compound	system	functional	remark	result
diamond-cubic germanium	Pb(Ge), neutral	r2SCAN + T-matrix	not checked against measurements	resonant frequency of phonon–defect scattering 1.6 THz
a shorted capacitor of tetragonal (P4mm) BaTiO3 (001) between Pt(001) electrodes	17 cation planes thick, ending in TiO2, fcc Pt strained to fit the film, abrupt single-domain model, planes counted from the interface that the polarization points away from	r2SCAN+rVV10	not checked against measurements	g(E_F) for cation layer 1 0.12 per eV per cation; g(E_F) for cation layer 2 0.0080 per eV per cation; g(E_F) for cation layer 3 0.012 per eV per cation; g(E_F) for cation layer 4 0.00024 per eV per cation; g(E_F) for cation layer 5 0.0015 per eV per cation; g(E_F) for cation layer 6 3e-05 per eV per cation
clean Rh(111) surface	Cl atom (bonded to 3 Rh of the surface; one of 2 alike) of reacted Cl2 (split into 2 × Cl (on Rh)), coverage 1.01 per nm²	PBEsol ΔSCF on r2SCAN+rVV10 geometries	not checked against measurements; other products may be lower	Cl 2p3/2 XPS chemical shift referenced to Cl bonded to Cl in gas-phase Cl2, with the work function of the surface without adsorbate added -3.93 eV
clean germanium (001) surface with a 2×1 reconstruction	reaction PH3(g) → PH2* + H* (dissociative adsorption; PH2 goes to the Si atom and H to the Ge atom) at the two atoms of one dimer (bare Ge and bare Si), 2.56 nm² cell	transition-state theory on r2SCAN+rVV10	this method missed its lab check on barriers	common logarithm of the barrier-crossing frequency per free site, in s⁻¹, from the gas at 1 Torr and 500 °C 4.8; log₁₀ of the first-order rate constant for reaction from the adsorbed state, in s⁻¹, at 300 °C 6.2; log₁₀ of the first-order rate constant for reaction from the adsorbed state, in s⁻¹, at 400 °C 7.1; log₁₀ of the first-order rate constant for reaction from the adsorbed state, in s⁻¹, at 500 °C 7.8